{"formula": "AuBaP3Si2", "sg": "P2_1/m", "xc": "optB88-vdW", "remark": "doubtful: it includes the strain energy of another functional's geometry", "formation energy [eV per atom]": -0.49}
{"formula": "intermetallic Ba4Pt4ZnCd3", "sg": "Imm2", "xc": "BEEF-vdW", "formation energy [eV per atom]": -0.67}
{"formula": "calcium mercury zinc telluride CaHgZn2Te4", "sg": "I-4", "xc": "rev-vdW-DF2", "formation energy [eV per atom]": -0.53}
{"formula": "6H-SZn", "xc": "WC", "remark": "doubtful: it includes the strain energy of another functional's geometry", "formation energy [eV per atom]": -0.83, "measured": "SZn (phase not stated): formation enthalpy = -202.9 kJ/mol (298 K)"}
{"formula": "intermetallic MgHfBi", "sg": "P4/nmm", "xc": "vdW-DF2", "formation energy [eV per atom]": -0.16}
{"formula": "Al4As4BN", "sg": "R3m", "xc": "mBEEF", "formation energy [eV per atom]": -0.40}
{"formula": "titanium tantalum silicide Ti3TaSi2", "sg": "Cmmm", "xc": "SevenNet-l3i5 (machine-learned potential)", "formation energy [eV per atom]": -0.53}
{"formula": "Hg3Se2Te", "sg": "P3m1", "xc": "GGA-PBEsol", "formation energy [eV per atom]": -0.17}
{"formula": "intermetallic TiPt4Al3", "sg": "I4/mmm", "xc": "MACE-MPA-0 (machine-learned potential)", "formation energy [eV per atom]": -0.94}
{"formula": "Ba2O6SbZn", "sg": "Fm-3m", "xc": "r²SCAN", "formation energy [eV per atom]": -2.15}
{"formula": "In2La2O2SSe3", "sg": "Pmc2_1", "xc": "HSE06", "formation energy [eV per atom]": -1.84}
{"formula": "K2ThSnSe2S2", "sg": "P2/m", "xc": "PET-MAD-S 1.6+D3(BJ) (machine-learned potential)", "formation energy [eV per atom]": -1.58}
{"formula": "B2 CoFe", "sg": "Pm-3m", "xc": "RPA@PBEsol", "remark": "doubtful: it includes the strain energy of another functional's geometry", "formation energy [eV per atom]": -0.14}
{"formula": "Ag2BaF2SrTe2", "sg": "P4mm", "xc": "GGA-PBEsol", "formation energy [eV per atom]": -1.96}
{"formula": "HfSn3S3Se5", "sg": "P3m1", "xc": "MACE-MPA-0+D3(BJ) (machine-learned potential)", "formation energy [eV per atom]": -0.72}
{"formula": "nickel gallium arsenide Ni6GaAs", "sg": "P4/mmm", "xc": "PET-OMat-S (machine-learned potential)", "formation energy [eV per atom]": -0.25}